Relaxed structures from a DFT study of the reaction InMe3 → InMe2* + Me* (dissociative adsorption) on bare GaN(10-10)

They can include metastable forms, forms that only their symmetry keeps from distorting, and reference structures, such as a clean host or a free molecule. Many lattices were held, and may come from another functional. Learned potentials proposed many of the starting structures, and made any amorphous part.

A slab (3 C, 48 Ga, 9 H, 1 In and 48 N atoms), relaxed in r2SCAN+rVV10 with the first 48 atoms held:
109
Lattice="10.8451 0 0 -4.9375 9.0948 0 0 0 27.5" pbc="T T F"
N 8.517 0.959 6
N 0.464 2.475 6
N 3.256 3.991 6
N 6.048 5.507 6
N -2.005 7.022 6
N 0.787 8.538 6
Ga 1.319 0.9 6.248
Ga 4.111 2.416 6.248
Ga 6.903 3.932 6.249
Ga -1.15 5.448 6.248
Ga 1.642 6.963 6.248
Ga 4.434 8.479 6.248
Ga 6.825 0.746 6.797
Ga -1.228 2.262 6.797
Ga 1.564 3.777 6.797
Ga 4.356 5.293 6.797
Ga -3.697 6.809 6.797
Ga -0.904 8.325 6.797
N 3.105 0.939 6.881
N 5.897 2.455 6.882
N -2.155 3.97 6.882
N 0.637 5.486 6.881
N 3.429 7.002 6.881
N -4.624 8.518 6.881
N 7.118 0.207 8.729
N -0.935 1.723 8.729
N 1.857 3.238 8.729
N 4.649 4.754 8.729
N -3.404 6.27 8.729
N -0.612 7.786 8.729
Ga -0.011 0.02 8.779
Ga 2.781 1.536 8.779
Ga 5.574 3.052 8.779
Ga -2.48 4.567 8.779
Ga 0.313 6.083 8.779
Ga 3.105 7.599 8.779
N 1.699 0.199 9.649
Ga 8.215 1.515 9.622
N 4.491 1.715 9.649
Ga 0.163 3.03 9.622
N 7.283 3.232 9.65
Ga 2.955 4.546 9.622
N -0.77 4.747 9.649
Ga 5.747 6.062 9.622
N 2.023 6.262 9.649
Ga -2.306 7.577 9.622
N 4.815 7.778 9.649
Ga 0.486 9.093 9.622
Ga 1.4 0.753 11.511
N 8.505 0.959 11.489
Ga 4.186 2.277 11.497
N 0.463 2.468 11.478
Ga 6.986 3.784 11.509
N 3.256 3.993 11.481
Ga -1.076 5.313 11.511
N 6.051 5.502 11.483
Ga 1.718 6.824 11.51
N -2 7.032 11.484
Ga 4.509 8.345 11.513
N 0.791 8.536 11.474
Ga 1.537 3.814 12.341
Ga 4.337 5.337 12.345
Ga 6.794 0.75 12.396
N 3.104 0.967 12.403
Ga 9.598 2.29 12.355
N 5.878 2.47 12.397
N -2.169 3.997 12.41
N 0.618 5.517 12.406
Ga -3.708 6.843 12.351
N 3.414 7.036 12.411
Ga -0.893 8.356 12.387
N -4.637 8.546 12.413
N 1.869 3.205 14.226
N 4.668 4.72 14.249
N 7.452 6.247 14.248
N -0.59 7.802 14.246
N 7.092 0.196 14.269
Ga 2.801 1.493 14.286
N -0.917 1.705 14.257
Ga 5.615 3.009 14.272
Ga -2.463 4.539 14.343
Ga 0.309 6.083 14.335
Ga 3.11 7.6 14.345
Ga -4.925 9.091 14.346
Ga 2.859 4.703 14.828
Ga 8.132 1.648 14.88
Ga 0.087 3.189 14.892
Ga 5.664 6.215 14.877
Ga -2.365 7.722 14.87
N 7.274 3.233 15.145
N 2.019 6.267 15.123
N 1.714 0.209 15.151
N 4.488 1.741 15.169
N -0.774 4.764 15.155
N 4.811 7.79 15.153
Ga 5.412 0.005 15.294
H 1.557 1.9 17.069
In 4.216 2.418 17.191
H 0.95 7.521 17.245
C 0.599 8.555 17.193
H 1.763 3.662 17.39
C 2.104 2.652 17.645
H -0.388 8.588 17.679
H 6.224 0.076 17.779
H 6.261 4.026 17.893
H 6.788 2.361 18.087
C 5.962 3.046 18.274
H 1.92 2.506 18.712
H 5.758 3.113 19.344

A slab (3 C, 48 Ga, 9 H, 1 In and 48 N atoms), relaxed in r2SCAN+rVV10 with the first 48 atoms held:
109
Lattice="10.8451 0 0 -4.9375 9.0948 0 0 0 27.5" pbc="T T F"
N 8.517 0.959 6
N 0.464 2.475 6
N 3.256 3.991 6
N 6.048 5.507 6
N -2.005 7.022 6
N 0.787 8.538 6
Ga 1.319 0.9 6.248
Ga 4.111 2.416 6.248
Ga 6.903 3.932 6.249
Ga -1.15 5.448 6.248
Ga 1.642 6.963 6.248
Ga 4.434 8.479 6.248
Ga 6.825 0.746 6.797
Ga -1.228 2.262 6.797
Ga 1.564 3.777 6.797
Ga 4.356 5.293 6.797
Ga -3.697 6.809 6.797
Ga -0.904 8.325 6.797
N 3.105 0.939 6.881
N 5.897 2.455 6.882
N -2.155 3.97 6.882
N 0.637 5.486 6.881
N 3.429 7.002 6.881
N -4.624 8.518 6.881
N 7.118 0.207 8.729
N -0.935 1.723 8.729
N 1.857 3.238 8.729
N 4.649 4.754 8.729
N -3.404 6.27 8.729
N -0.612 7.786 8.729
Ga -0.011 0.02 8.779
Ga 2.781 1.536 8.779
Ga 5.574 3.052 8.779
Ga -2.48 4.567 8.779
Ga 0.313 6.083 8.779
Ga 3.105 7.599 8.779
N 1.699 0.199 9.649
Ga 8.215 1.515 9.622
N 4.491 1.715 9.649
Ga 0.163 3.03 9.622
N 7.283 3.232 9.65
Ga 2.955 4.546 9.622
N -0.77 4.747 9.649
Ga 5.747 6.062 9.622
N 2.023 6.262 9.649
Ga -2.306 7.577 9.622
N 4.815 7.778 9.649
Ga 0.486 9.093 9.622
Ga 1.394 0.754 11.51
N 8.523 0.963 11.49
Ga 4.183 2.284 11.498
N 0.467 2.472 11.479
Ga 6.986 3.79 11.51
N 3.255 3.995 11.474
Ga -1.073 5.305 11.514
N 6.05 5.503 11.479
Ga 1.72 6.821 11.51
N -2.011 7.02 11.49
Ga 4.514 8.337 11.515
N 0.789 8.538 11.481
Ga 6.813 0.772 12.353
N 3.102 0.964 12.4
Ga -1.232 2.299 12.373
N 5.879 2.471 12.399
Ga 1.542 3.818 12.353
N -2.17 3.996 12.411
Ga 4.336 5.335 12.353
N 0.618 5.521 12.408
Ga 7.121 6.834 12.373
N 3.41 7.037 12.408
Ga -0.918 8.35 12.352
N -4.637 8.544 12.411
N 1.868 3.222 14.213
N 4.657 4.737 14.212
N 7.118 0.185 14.26
Ga 2.767 1.511 14.285
N -0.902 1.706 14.272
Ga 5.603 3.051 14.283
Ga -2.452 4.536 14.345
Ga 0.338 6.048 14.348
N 7.438 6.234 14.272
Ga 3.122 7.559 14.348
N -0.593 7.775 14.26
Ga 5.91 9.074 14.346
Ga 5.344 0.147 14.908
Ga 8.153 1.653 14.888
Ga 2.883 4.678 14.907
Ga -2.388 7.706 14.887
Ga 0.114 3.174 14.976
Ga 5.653 6.18 14.98
N 1.711 0.199 15.13
N 7.279 3.221 15.128
N 4.469 1.759 15.164
N -0.772 4.758 15.156
N 2.024 6.262 15.16
N 4.807 7.787 15.156
H 1.398 2.023 16.717
H 5.942 4.495 16.697
H 4.384 5.411 17.05
H 1.478 3.828 17.061
In 4.047 2.574 17.293
C 1.818 2.824 17.344
C 5.047 4.584 17.331
H 6.031 0.836 18.015
H -0.464 9.068 18.028
C 4.98 0.9 18.321
H 5.388 4.793 18.35
H 1.466 2.656 18.367
H 4.955 0.96 19.411

A slab (3 C, 48 Ga, 9 H, 1 In and 48 N atoms), relaxed in r2SCAN+rVV10 with the first 48 atoms held:
109
Lattice="10.8451 0 0 -4.9375 9.0948 0 0 0 27.5" pbc="T T F"
N 8.517 0.959 6
N 0.464 2.475 6
N 3.256 3.991 6
N 6.048 5.507 6
N -2.005 7.022 6
N 0.787 8.538 6
Ga 1.319 0.9 6.248
Ga 4.111 2.416 6.248
Ga 6.903 3.932 6.249
Ga -1.15 5.448 6.248
Ga 1.642 6.963 6.248
Ga 4.434 8.479 6.248
Ga 6.825 0.746 6.797
Ga -1.228 2.262 6.797
Ga 1.564 3.777 6.797
Ga 4.356 5.293 6.797
Ga -3.697 6.809 6.797
Ga -0.904 8.325 6.797
N 3.105 0.939 6.881
N 5.897 2.455 6.882
N -2.155 3.97 6.882
N 0.637 5.486 6.881
N 3.429 7.002 6.881
N -4.624 8.518 6.881
N 7.118 0.207 8.729
N -0.935 1.723 8.729
N 1.857 3.238 8.729
N 4.649 4.754 8.729
N -3.404 6.27 8.729
N -0.612 7.786 8.729
Ga -0.011 0.02 8.779
Ga 2.781 1.536 8.779
Ga 5.574 3.052 8.779
Ga -2.48 4.567 8.779
Ga 0.313 6.083 8.779
Ga 3.105 7.599 8.779
N 1.699 0.199 9.649
Ga 8.215 1.515 9.622
N 4.491 1.715 9.649
Ga 0.163 3.03 9.622
N 7.283 3.232 9.65
Ga 2.955 4.546 9.622
N -0.77 4.747 9.649
Ga 5.747 6.062 9.622
N 2.023 6.262 9.649
Ga -2.306 7.577 9.622
N 4.815 7.778 9.649
Ga 0.486 9.093 9.622
Ga 1.394 0.763 11.511
N 8.524 0.959 11.478
Ga 4.185 2.279 11.501
N 0.469 2.48 11.489
Ga 6.977 3.794 11.512
N 3.256 3.99 11.48
Ga -1.07 5.301 11.512
N 6.041 5.506 11.489
Ga 1.72 6.821 11.511
N -2.008 7.017 11.478
Ga 4.514 8.332 11.512
N 0.787 8.539 11.482
Ga 6.818 0.779 12.344
Ga -0.928 8.349 12.344
N 3.099 0.968 12.407
Ga -1.245 2.295 12.358
N 5.877 2.476 12.408
Ga 1.556 3.821 12.374
N 8.672 3.997 12.406
Ga 4.325 5.324 12.374
N 0.622 5.516 12.406
Ga 7.129 6.842 12.358
N 3.412 7.031 12.406
N -4.637 8.547 12.406
N 7.149 0.187 14.235
N -0.613 7.748 14.234
Ga 2.781 1.513 14.308
N 9.911 1.7 14.255
Ga 5.592 3.039 14.31
N 1.882 3.233 14.258
Ga -2.462 4.546 14.337
N 4.639 4.73 14.258
Ga 0.341 6.043 14.341
N -3.385 6.257 14.255
Ga 3.123 7.554 14.341
Ga 5.905 9.088 14.337
Ga 5.375 0.086 14.836
Ga 8.128 1.671 14.914
Ga 0.087 3.173 14.882
Ga 5.668 6.203 14.882
Ga -2.39 7.736 14.913
N 1.689 0.226 15.136
N 4.508 1.683 15.149
N 7.266 3.254 15.137
N -0.772 4.747 15.144
Ga 2.88 4.684 15.069
N 4.815 7.78 15.144
N 2.006 6.293 15.168
H 2.577 3.291 16.777
H 4.21 4.169 16.771
H 7.116 0.716 17.346
C 3.457 3.616 17.348
H -1.057 8.063 17.343
In 4.518 1.654 17.478
H 7.18 2.46 17.718
H -2.551 8.961 17.723
C 6.661 1.527 17.938
C -1.485 8.885 17.939
H 3.135 4.222 18.192
H 6.816 1.257 18.986
H -1.338 8.606 18.985

A slab (3 C, 48 Ga, 9 H, 1 In and 48 N atoms), relaxed in r2SCAN+rVV10 with the first 48 atoms held:
109
Lattice="10.8451 0 0 -4.9375 9.0948 0 0 0 27.5" pbc="T T F"
N 8.517 0.959 6
N 0.464 2.475 6
N 3.256 3.991 6
N 6.048 5.507 6
N -2.005 7.022 6
N 0.787 8.538 6
Ga 1.319 0.9 6.248
Ga 4.111 2.416 6.248
Ga 6.903 3.932 6.249
Ga -1.15 5.448 6.248
Ga 1.642 6.963 6.248
Ga 4.434 8.479 6.248
Ga 6.825 0.746 6.797
Ga -1.228 2.262 6.797
Ga 1.564 3.777 6.797
Ga 4.356 5.293 6.797
Ga -3.697 6.809 6.797
Ga -0.904 8.325 6.797
N 3.105 0.939 6.881
N 5.897 2.455 6.882
N -2.155 3.97 6.882
N 0.637 5.486 6.881
N 3.429 7.002 6.881
N -4.624 8.518 6.881
N 7.118 0.207 8.729
N -0.935 1.723 8.729
N 1.857 3.238 8.729
N 4.649 4.754 8.729
N -3.404 6.27 8.729
N -0.612 7.786 8.729
Ga -0.011 0.02 8.779
Ga 2.781 1.536 8.779
Ga 5.574 3.052 8.779
Ga -2.48 4.567 8.779
Ga 0.313 6.083 8.779
Ga 3.105 7.599 8.779
N 1.699 0.199 9.649
Ga 8.215 1.515 9.622
N 4.491 1.715 9.649
Ga 0.163 3.03 9.622
N 7.283 3.232 9.65
Ga 2.955 4.546 9.622
N -0.77 4.747 9.649
Ga 5.747 6.062 9.622
N 2.023 6.262 9.649
Ga -2.306 7.577 9.622
N 4.815 7.778 9.649
Ga 0.486 9.093 9.622
Ga 1.4 0.753 11.51
N 8.506 0.96 11.489
Ga 4.187 2.277 11.497
N 0.464 2.468 11.478
Ga 6.986 3.784 11.51
N 3.257 3.993 11.481
Ga -1.076 5.313 11.511
N 6.052 5.502 11.483
Ga 1.719 6.825 11.51
N -1.998 7.032 11.485
Ga 4.51 8.345 11.513
N 0.791 8.536 11.474
Ga 1.537 3.815 12.341
Ga 4.338 5.337 12.345
Ga 6.795 0.751 12.394
N 3.105 0.966 12.401
Ga 9.599 2.29 12.356
N 5.878 2.47 12.399
N -2.169 3.997 12.411
N 0.619 5.518 12.407
Ga -3.708 6.842 12.352
N 3.415 7.035 12.411
Ga -0.891 8.356 12.389
N -4.636 8.546 12.413
N 1.871 3.205 14.225
N 4.67 4.72 14.25
N 7.093 0.196 14.266
Ga 2.801 1.491 14.281
N -0.914 1.704 14.257
Ga 5.615 3.008 14.276
Ga -2.461 4.538 14.343
Ga 0.312 6.083 14.337
N 7.453 6.246 14.25
Ga 3.11 7.599 14.345
N -0.586 7.804 14.253
Ga -4.925 9.089 14.346
Ga 2.86 4.703 14.828
Ga 8.134 1.645 14.877
Ga 0.09 3.187 14.894
Ga 5.665 6.215 14.879
Ga -2.364 7.721 14.872
N 1.715 0.207 15.148
N 7.277 3.23 15.146
N 2.021 6.268 15.127
N 4.483 1.743 15.17
N -0.772 4.763 15.153
N 4.811 7.79 15.156
Ga 5.415 0.011 15.297
H 1.512 1.872 17.02
In 4.163 2.423 17.186
C 0.658 8.615 17.204
H 0.994 7.578 17.285
H 1.69 3.631 17.396
C 2.041 2.618 17.622
H 6.321 0.151 17.729
H -0.304 8.689 17.735
H 6.772 2.898 17.766
C 5.856 3.106 18.317
H 5.762 4.188 18.445
H 1.851 2.435 18.682
H 5.874 2.643 19.305

A slab (3 C, 48 Ga, 9 H, 1 In and 48 N atoms), relaxed in r2SCAN+rVV10 with the first 48 atoms held:
109
Lattice="10.8451 0 0 -4.9375 9.0948 0 0 0 27.5" pbc="T T F"
N 8.517 0.959 6
N 0.464 2.475 6
N 3.256 3.991 6
N 6.048 5.507 6
N -2.005 7.022 6
N 0.787 8.538 6
Ga 1.319 0.9 6.248
Ga 4.111 2.416 6.248
Ga 6.903 3.932 6.249
Ga -1.15 5.448 6.248
Ga 1.642 6.964 6.248
Ga 4.434 8.479 6.248
Ga 6.825 0.746 6.797
Ga -1.228 2.262 6.797
Ga 1.564 3.777 6.797
Ga 4.356 5.293 6.797
Ga -3.697 6.809 6.797
Ga -0.904 8.325 6.797
N 3.105 0.939 6.881
N 5.898 2.455 6.882
N -2.156 3.97 6.882
N 0.637 5.486 6.881
N 3.429 7.002 6.882
N -4.624 8.518 6.882
N 7.118 0.207 8.729
N -0.935 1.723 8.729
N 1.857 3.238 8.729
N 4.649 4.754 8.729
N -3.404 6.27 8.729
N -0.612 7.786 8.729
Ga -0.011 0.02 8.779
Ga 2.781 1.536 8.779
Ga 5.574 3.052 8.779
Ga -2.48 4.567 8.779
Ga 0.313 6.083 8.779
Ga 3.105 7.599 8.779
N 1.699 0.199 9.649
Ga 8.215 1.515 9.622
N 4.491 1.715 9.649
Ga 0.162 3.03 9.622
N 7.283 3.232 9.65
Ga 2.955 4.546 9.622
N -0.77 4.747 9.649
Ga 5.746 6.062 9.622
N 2.023 6.262 9.649
Ga -2.306 7.578 9.622
N 4.815 7.778 9.649
Ga 0.486 9.093 9.622
Ga 1.392 0.77 11.499
N 8.534 0.972 11.495
Ga 4.179 2.278 11.513
N 0.462 2.473 11.478
Ga 6.981 3.778 11.512
N 3.243 3.985 11.48
Ga -1.068 5.296 11.512
N 6.044 5.498 11.477
Ga 1.723 6.817 11.509
N -2 7.021 11.479
Ga 4.506 8.344 11.509
N 0.799 8.541 11.479
Ga 4.328 5.318 12.343
Ga 7.129 6.832 12.329
Ga -0.91 8.358 12.336
Ga 6.822 0.782 12.355
N 3.079 0.954 12.427
Ga -1.216 2.309 12.413
N 5.874 2.473 12.413
Ga 1.526 3.798 12.389
N 8.671 3.993 12.396
N 0.625 5.516 12.396
N 3.418 7.031 12.41
N -4.628 8.547 12.407
N 1.847 3.216 14.239
N 4.66 4.721 14.238
N 7.448 6.235 14.221
N -0.578 7.77 14.229
Ga 10.805 0.007 14.286
N 7.139 0.186 14.258
Ga 2.797 1.548 14.321
N -0.889 1.736 14.3
Ga 5.588 3.015 14.345
Ga -2.432 4.517 14.323
Ga 0.324 6.015 14.328
Ga 3.115 7.561 14.347
Ga 5.662 6.196 14.85
Ga -2.345 7.66 14.822
Ga 5.353 0.152 14.886
Ga 8.159 1.671 14.887
Ga 2.863 4.676 14.866
N 7.277 3.237 15.143
N -0.791 4.772 15.132
N 2.018 6.26 15.149
N 4.826 7.778 15.142
N 1.688 0.162 15.186
N 4.473 1.717 15.174
Ga 0.142 3.147 15.299
C 0.796 2.986 17.189
H 1.799 2.548 17.348
In 1.335 0.253 17.351
H 9.494 0.587 17.421
H 0.951 4.048 17.424
H 3.958 0.778 17.723
H 0.09 2.622 17.938
H -1.223 8.119 17.888
C 10.174 0.043 18.079
H 4.942 8.089 18.067
C 3.32 0.009 18.165
H 10.103 0.442 19.093
H 3.336 0.086 19.253

A slab (3 C, 48 Ga, 9 H, 1 In and 48 N atoms), relaxed in r2SCAN+rVV10 with the first 48 atoms held:
109
Lattice="10.8451 0 0 -4.9375 9.0948 0 0 0 27.5" pbc="T T F"
N 8.517 0.959 6
N 0.464 2.475 6
N 3.256 3.991 6
N 6.048 5.507 6
N -2.005 7.022 6
N 0.787 8.538 6
Ga 1.319 0.9 6.248
Ga 4.111 2.416 6.248
Ga 6.903 3.932 6.249
Ga -1.15 5.448 6.248
Ga 1.642 6.963 6.248
Ga 4.434 8.479 6.248
Ga 6.825 0.746 6.797
Ga -1.228 2.262 6.797
Ga 1.564 3.777 6.797
Ga 4.356 5.293 6.797
Ga -3.697 6.809 6.797
Ga -0.904 8.325 6.797
N 3.105 0.939 6.881
N 5.897 2.455 6.882
N -2.155 3.97 6.882
N 0.637 5.486 6.881
N 3.429 7.002 6.881
N -4.624 8.518 6.881
N 7.118 0.207 8.729
N -0.935 1.723 8.729
N 1.857 3.238 8.729
N 4.649 4.754 8.729
N -3.404 6.27 8.729
N -0.612 7.786 8.729
Ga -0.011 0.02 8.779
Ga 2.781 1.536 8.779
Ga 5.574 3.052 8.779
Ga -2.48 4.567 8.779
Ga 0.313 6.083 8.779
Ga 3.105 7.599 8.779
N 1.699 0.199 9.649
Ga 8.215 1.515 9.622
N 4.491 1.715 9.649
Ga 0.163 3.03 9.622
N 7.283 3.232 9.65
Ga 2.955 4.546 9.622
N -0.77 4.747 9.649
Ga 5.747 6.062 9.622
N 2.023 6.262 9.649
Ga -2.306 7.577 9.622
N 4.815 7.778 9.649
Ga 0.486 9.093 9.622
Ga 1.396 0.766 11.519
N 8.526 0.956 11.471
Ga 4.175 2.272 11.488
N 0.455 2.477 11.481
Ga 6.994 3.801 11.488
N 3.251 3.989 11.478
Ga -1.084 5.29 11.531
N 6.049 5.508 11.478
Ga 1.707 6.825 11.511
N -2.002 7.019 11.489
Ga 4.52 8.341 11.513
N 0.79 8.546 11.488
N 5.896 2.46 12.332
Ga 4.325 5.347 12.329
Ga 6.851 0.762 12.387
N 3.102 0.978 12.436
Ga 9.583 2.281 12.389
Ga 1.536 3.809 12.352
N 0.612 5.514 12.421
Ga -3.712 6.838 12.364
N 3.402 7.041 12.4
Ga -0.917 8.36 12.355
N -4.627 8.544 12.413
N 8.647 3.991 12.451
Ga 5.618 3.03 14.138
N 9.904 1.719 14.223
N 4.661 4.725 14.198
Ga -0.007 0.022 14.34
N 7.144 0.226 14.268
N 1.87 3.226 14.258
N 7.451 6.227 14.27
Ga 3.102 7.598 14.337
N -0.606 7.783 14.269
Ga 2.793 1.526 14.361
Ga 8.339 4.487 14.405
Ga 0.307 6.05 14.358
Ga 5.374 0.146 14.884
Ga 0.066 3.167 14.879
Ga 2.876 4.713 14.859
Ga 5.65 6.207 14.871
Ga -2.403 7.724 14.889
N 2.01 6.278 15.148
N 4.81 7.784 15.113
N 1.7 0.217 15.163
N 4.533 1.786 15.17
N 7.188 3.165 15.225
N -0.797 4.743 15.174
Ga 8.254 1.524 15.315
In 5.719 2.777 16.964
H 9.99 0.977 17.086
C 8.899 1.069 17.126
H 4.046 5.041 17.288
H 5.757 5.507 17.335
H 6.19 0.098 17.481
H 8.521 0.112 17.487
C 5.038 4.732 17.634
H 8.648 1.849 17.852
C 5.829 0.933 18.093
H 4.808 0.711 18.415
H 5.01 4.746 18.727
H 6.478 0.992 18.968

A slab (3 C, 48 Ga, 9 H, 1 In and 48 N atoms), relaxed in r2SCAN+rVV10 with the first 48 atoms held:
109
Lattice="10.8451 0 0 -4.9375 9.0948 0 0 0 27.5" pbc="T T F"
N 8.517 0.959 6
N 0.464 2.475 6
N 3.256 3.991 6
N 6.048 5.507 6
N -2.005 7.022 6
N 0.787 8.538 6
Ga 1.319 0.9 6.248
Ga 4.111 2.416 6.248
Ga 6.903 3.932 6.249
Ga -1.15 5.448 6.248
Ga 1.642 6.963 6.248
Ga 4.434 8.479 6.248
Ga 6.825 0.746 6.797
Ga -1.228 2.262 6.797
Ga 1.564 3.777 6.797
Ga 4.356 5.293 6.797
Ga -3.697 6.809 6.797
Ga -0.904 8.325 6.797
N 3.105 0.939 6.881
N 5.897 2.455 6.882
N -2.155 3.97 6.882
N 0.637 5.486 6.881
N 3.429 7.002 6.881
N -4.624 8.518 6.881
N 7.118 0.207 8.729
N -0.935 1.723 8.729
N 1.857 3.238 8.729
N 4.649 4.754 8.729
N -3.404 6.27 8.729
N -0.612 7.786 8.729
Ga -0.011 0.02 8.779
Ga 2.781 1.536 8.779
Ga 5.574 3.052 8.779
Ga -2.48 4.567 8.779
Ga 0.313 6.083 8.779
Ga 3.105 7.599 8.779
N 1.699 0.199 9.649
Ga 8.215 1.515 9.622
N 4.491 1.715 9.649
Ga 0.163 3.03 9.622
N 7.283 3.232 9.65
Ga 2.955 4.546 9.622
N -0.77 4.747 9.649
Ga 5.747 6.062 9.622
N 2.023 6.262 9.649
Ga -2.306 7.577 9.622
N 4.815 7.778 9.649
Ga 0.486 9.093 9.622
Ga 1.395 0.765 11.519
N 8.527 0.956 11.47
Ga 4.176 2.272 11.488
N 0.456 2.477 11.481
Ga 6.994 3.801 11.488
N 3.251 3.989 11.478
Ga -1.083 5.289 11.531
N 6.049 5.508 11.479
Ga 1.707 6.825 11.512
N -2 7.019 11.488
Ga 4.52 8.341 11.513
N 0.791 8.546 11.488
N 5.897 2.461 12.332
Ga 4.324 5.346 12.328
Ga 6.852 0.762 12.389
N 3.102 0.976 12.433
Ga 9.584 2.281 12.389
Ga 1.537 3.809 12.353
N 0.612 5.514 12.422
Ga -3.71 6.838 12.361
N 3.403 7.041 12.4
Ga -0.915 8.359 12.356
N -4.628 8.543 12.414
N 8.647 3.99 12.452
Ga 5.617 3.031 14.138
N 9.904 1.718 14.223
N 4.661 4.726 14.197
Ga -0.007 0.022 14.342
N 7.148 0.227 14.27
N 1.871 3.226 14.258
N 7.457 6.227 14.266
Ga 3.103 7.598 14.339
N -0.604 7.781 14.269
Ga 2.792 1.525 14.356
Ga 8.34 4.486 14.407
Ga 0.308 6.049 14.36
Ga 5.379 0.143 14.887
Ga 0.068 3.165 14.879
Ga 2.877 4.712 14.866
Ga 5.656 6.207 14.857
Ga -2.401 7.725 14.89
N 4.813 7.779 15.116
N 1.7 0.217 15.162
N 4.531 1.782 15.158
N 7.182 3.169 15.232
N -0.796 4.74 15.174
N 2.012 6.278 15.15
Ga 8.256 1.528 15.32
In 5.704 2.728 16.965
H 10.01 1.016 17.085
C 8.917 1.08 17.127
H 4.543 5.322 17.085
H 6.224 0.017 17.337
H 8.564 0.111 17.482
C 4.911 4.572 17.793
H 8.646 1.849 17.858
C 5.845 0.817 17.987
H 4.823 0.564 18.285
H 5.7 5.046 18.385
H 4.084 4.336 18.468
H 6.485 0.827 18.87

A slab (3 C, 48 Ga, 9 H, 1 In and 48 N atoms), relaxed in r2SCAN+rVV10 with the first 48 atoms held:
109
Lattice="10.8451 0 0 -4.9375 9.0948 0 0 0 27.5" pbc="T T F"
N 8.517 0.959 6
N 0.464 2.475 6
N 3.256 3.991 6
N 6.048 5.507 6
N -2.005 7.022 6
N 0.787 8.538 6
Ga 1.319 0.9 6.248
Ga 4.111 2.416 6.248
Ga 6.903 3.932 6.249
Ga -1.15 5.448 6.248
Ga 1.642 6.963 6.248
Ga 4.434 8.479 6.248
Ga 6.825 0.746 6.797
Ga -1.228 2.262 6.797
Ga 1.564 3.777 6.797
Ga 4.356 5.293 6.797
Ga -3.697 6.809 6.797
Ga -0.904 8.325 6.797
N 3.105 0.939 6.881
N 5.897 2.455 6.882
N -2.155 3.97 6.882
N 0.637 5.486 6.881
N 3.429 7.002 6.881
N -4.624 8.518 6.881
N 7.118 0.207 8.729
N -0.935 1.723 8.729
N 1.857 3.238 8.729
N 4.649 4.754 8.729
N -3.404 6.27 8.729
N -0.612 7.786 8.729
Ga -0.011 0.02 8.779
Ga 2.781 1.536 8.779
Ga 5.574 3.052 8.779
Ga -2.48 4.567 8.779
Ga 0.313 6.083 8.779
Ga 3.105 7.599 8.779
N 1.699 0.199 9.649
Ga 8.215 1.515 9.622
N 4.491 1.715 9.649
Ga 0.163 3.03 9.622
N 7.283 3.232 9.65
Ga 2.955 4.546 9.622
N -0.77 4.747 9.649
Ga 5.747 6.062 9.622
N 2.023 6.262 9.649
Ga -2.306 7.577 9.622
N 4.815 7.778 9.649
Ga 0.486 9.093 9.622
Ga 1.365 0.764 11.488
N 8.523 0.957 11.483
Ga 4.201 2.286 11.487
N 0.445 2.475 11.485
Ga 6.977 3.777 11.527
N 3.253 3.99 11.479
Ga -1.081 5.288 11.512
N 6.044 5.501 11.486
Ga 1.729 6.834 11.51
N -2.009 7.011 11.474
Ga 4.518 8.341 11.527
N 0.808 8.553 11.48
N 3.096 0.946 12.342
Ga 1.528 3.823 12.329
Ga -0.901 8.334 12.312
Ga 6.842 0.788 12.408
Ga 9.578 2.275 12.422
N 5.859 2.47 12.436
N 8.669 3.99 12.412
Ga 4.332 5.328 12.358
N 0.619 5.525 12.395
Ga 7.127 6.838 12.351
N 3.418 7.034 12.423
N -4.621 8.557 12.449
Ga 2.781 1.531 14.143
N 1.863 3.224 14.22
N 7.454 6.239 14.242
N -0.604 7.766 14.211
N 7.14 0.224 14.272
N 9.899 1.709 14.285
Ga 8.357 4.486 14.35
N 4.647 4.711 14.254
Ga 0.325 6.049 14.325
Ga -0.014 0.029 14.388
Ga 5.611 3.015 14.369
Ga 3.12 7.61 14.364
Ga -2.374 7.69 14.842
Ga 5.375 0.117 14.852
Ga 0.063 3.178 14.882
Ga 2.858 4.712 14.871
Ga 5.667 6.182 14.881
N -0.783 4.765 15.138
N 1.77 0.236 15.198
N 4.41 1.678 15.191
N 7.258 3.232 15.169
N 2.009 6.288 15.15
N 4.839 7.765 15.151
Ga 8.175 1.591 15.372
In 3.037 1.093 16.969
C 8.541 0.941 17.196
H -0.155 7.996 17.191
H 9.566 0.572 17.29
H 2.273 3.736 17.376
H 7.887 0.103 17.456
H 0.871 2.657 17.532
C 1.936 2.771 17.765
C -0.922 8.45 17.83
H 8.376 1.75 17.912
H -1.655 7.669 18.058
H -0.433 8.732 18.765
H 2.026 2.808 18.853
